DFT results

Q: What does r2SCAN give for the (1 0 0) surface of BaBi2Si3O9(TeO3) (P2_13)?
A: The ionization energy is 5.7 eV.

Q: What does r2SCAN give for Sr2La3Nb3O14 (C2)?
A: The density is 5.62 g/cm³, the energy above competing phases is 28 meV/atom and the cohesive energy is 6.74 eV/atom.

Task: estimate the r2SCAN result for Ni2Ir2Pt (I4/mmm).
Answer: net moment 0.0 μB/atom

Task: estimate the r2SCAN result for CaYCu2O4 (I4/mmm).
Answer: energy of formation -2.2 eV/atom

Task: estimate the r2SCAN result for ReC (Pm-3m).
Answer: net moment 0.0 μB/atom

Task: estimate the r2SCAN result for Y2Re3In (P6_3/mmc).
Answer: net moment 0.0 μB/atom

Task: estimate the r2SCAN result for Sr2HfO4 (P4_2/ncm).
Answer: static permittivity 20

Task: estimate the r²SCAN+rVV10 result for Nb2SiTe4 (P2_1/c) (treated as non-magnetic).
Answer: volume 26 Å³/atom

Q: What does strained cells' levels (r²SCAN, without spin-orbit coupling) give for MgB4 (magnesium tetraboride) (Pnma) (temperature: 300, bands: hse06, carriers: electrons, doping: 19)?
A: The electrons' deformation potential is 1.9 eV.

Task: estimate the HSE06 result for Mg2Ge3O8 (C2/m).
Answer: computed least direct gap 5.60 eV and computed band gap with spin-orbit coupling 5.32 eV

Task: estimate the r2SCAN result for the (111) surface of Si5C2N4 (Cm) (remark: may be polar).
Answer: surface energy 3.0 J/m2

Q: What does r²SCAN+U give for CoAl(BO3)2 (R-3)?
A: The volume is 8 Å³/atom.

Q: What does r²SCAN+rVV10 give for a (0 1 0)-oriented CuPtO2 surface (Pmna)?
A: The surface energy is 1.7 J/m2.

Q: What does r2SCAN give for Ta2Zn3Al14Si (R-3m)?
A: The ratio of the second-greatest to the greatest of the three principal plasma energies is 1, the share of sunlight that a flat surface absorbs is 26 %, the transmittance of daylight through a film 10 nm thick is 11 %, the plasmonic quality −ε1/ε2 at 633 nm is 0.40, the reflectance at 633 nm is 69 % and the contrast of the reflectance between polarisations at 633 nm is 2 points.

Task: estimate the r²SCAN+U result for NbVO5 (Pnma).
Answer: computed band gap 2.9 eV

Q: What does HSE06 give for Ag3VS4 (P-43m)?
A: The computed band gap is 1.8 eV.

Q: What does r2SCAN give for PtTiO4 (Cmmm)?
A: The volume is 11 Å³/atom.

Task: estimate the HSE06 result for Ti2PoO6 (C2/c).
Answer: energy of formation -2.4 eV/atom

Q: What does Boltzmann equation in PET-MAD, on a structure that the potential relaxed and DFT didn't give for LiAlS2 (lithium aluminum disulfide) (I-42d) (temperature: 300)?
A: The mean lattice thermal conductivity at 300 K by the Boltzmann equation in a learned potential is 19.74 W/(m K), the lattice thermal conductivity in its best direction at 300 K by the Boltzmann equation in a learned potential is 23.27 W/(m K), the lattice thermal conductivity in its worst direction at 300 K by the Boltzmann equation in a learned potential is 17.97 W/(m K), the ratio of the best direction's lattice thermal conductivity to the worst's at 300 K by the Boltzmann equation in a learned potential is 1.29, the mean lattice thermal conductivity with one isotope of each element at 300 K by the Boltzmann equation in a learned potential is 20.05 W/(m K) and the mean width of the phonons, as a share of their frequency, at 300 K by the Boltzmann equation in a learned potential is 0.78 %.

Task: estimate the r2SCAN result for Tb5Ge3C (P6_3/mcm) (remark: 4f moments left out).
Answer: net moment 0.0 μB/atom

Q: What does r²SCAN+rVV10 give for Rb2BaGeTe4 (P2_12_12_1) (temperature: 300)?
A: The lattice thermal conductivity along c at 300 K by the Boltzmann equation in r2SCAN is 0.26 W/(m K).

Task: estimate the r2SCAN result for ZrCoSb (P-62m).
Answer: shear modulus 65 GPa and Young's modulus 166 GPa
Experiment gives ZrCoSb (half-Heusler, F-43m) a Young's modulus of 207 GPa (polycrystal, spark plasma sintered, PEM).

Q: What does r2SCAN give for L12 Mg3Sn?
A: The bulk modulus is 48 GPa.

Task: estimate the linear response in r²SCAN result for TiV2C3 (P-3m1) (spin-orbit: if heavy).
Answer: electron-phonon coupling λ 0.81